compound & space group & theory & K0 [GPa] \\
\hline
Ga3 Ti4 Zn1 & Fmmm, orthorhombic & r²SCAN & 127 \\
Pd3 Sr2 & Cmce, orthorhombic & r²SCAN & 66 \\
Cu1 Ni1 Ti1 & I4mm, tetragonal & r²SCAN & 175 \\
Ba2 Ge1 S10 Sb4 & P4_2/mbc, tetragonal & r2SCAN+rVV10 & 26 \\
Ga1 Mg4 Pt2 Si1 & P-6m2, hexagonal & r2SCAN+rVV10 & 106 \\
La3 Ru1 & Pnma, orthorhombic & r²SCAN & 38 \\
Ba6 Ir1 O2 & C2/m, monoclinic & r²SCAN & 21 \\
NaRe2O6 & Fm-3m & PBEsol & 246 \\
Ge1 Pt1 S1 & Pca2_1, orthorhombic & r2SCAN+rVV10 & 154 \\
TaVC & P3m1 & r2SCAN+rVV10 & 255 \\
Co5 Fe2 Ni5 & P4/mmm, tetragonal & r²SCAN & 209 \\
Ni3 P4 Sc2 & P-4m2, tetragonal & r²SCAN & 153 \\
Pd2 Si2 Y1 & I4/mmm, tetragonal & PBEsol & 145 \\
LaNb8O14 & Pbam & r²SCAN & 202 \\
Cu4Mo5O17 & P-1 & r²SCAN & 86 \\
Sc2 Se3 & Fddd, orthorhombic & r²SCAN & 52 \\